Formula & Symmetry & Case & Method & Remark & Result \\
\hline
TiPd4 & I4/m & (110) surface, 4.4 Å film & GGA-PBEsol & - & electronic density of states near the Fermi level (within about 0.2 eV) 1.049 states/eV per atom \\
ordered In₀.₂₅Ga₀.₇₅Se₀.₇₅S₀.₂₅ & Pm, monoclinic & two-dimensional crystal, 1 layer & r²SCAN+D3(BJ) & doubtful & CBM depth below vacuum 3.8 eV \\
SnSi7C2Ge6 & Imm2 & neutral O interstitial, 32-atom cell & HSE & - & electronic density of states near the Fermi level (within about 0.4 eV) 0.113 states/eV per atom \\
BiSO & I4/mmm, tetragonal & neutral missing Bi atom (v_Bi), 30-atom cell, from the pure elements & r²SCAN+D3(BJ) & - & E_f 3.6 eV \\
AuCu2Sn3 & R-3 & (11-20) surface, 7.3 Å film & GGA-PBEsol & - & electronic density of states near the Fermi level (within about 0.2 eV) 0.498 states/eV per atom \\
TiWCr2N2 & P4mm & - & PBEsol+DMFT & - & max. long-lived d moment (PM state) 0.255 μ_B; max. d-shell μ_inst 1.982 μ_B; QP mass enhancement 1.233 \\
MnRh2Al & Fm-3m & (110) surface, 8.4 Å film & r²SCAN & - & average nearest-neighbour interatomic distance 2.557 angstrom; height difference between the highest and lowest nuclei in the film 6.546 angstrom; shortest interatomic distance 2.524 angstrom \\
TbNi₂Ge₂ & I4/mmm, tetragonal & - & HSE & - & computed energy gap 0.0 eV \\
Ba₂LaRuO₆ & P1̄, triclinic & Cl dopant on an O site (Cl_O) (site 1 of 3), 1 in 24 & HSE & not the ground state & computed electronic gap between occupied and empty levels 1.035 eV; total magnetization of the cell 11 μ_B; largest local magnetic moment (spin contribution) 1.849 μ_B \\
Y2Sc6AlGaN10 & C2 & - & r²SCAN & - & cell volume per atom 12 Å³/atom \\
KRbGeI₄ & Cmcm, orthorhombic & - & r²SCAN & - & reciprocal of the direction-averaged inverse hole effective mass 0.128 m0 \\
Ta3WRu2 & P4/mmm & neutral Ru-on-Ta antisite (14-fold site), 24-atom cell & MS-B86bl & - & electronic density of states near the Fermi level (within about 0.4 eV) 0.743 states/eV per atom \\